{"compound": "W₂RuN", "space_group": "P6̄m2", "method": "PBEsol", "phonon-limited resistivity at 300 K [μΩ cm]": 27.3}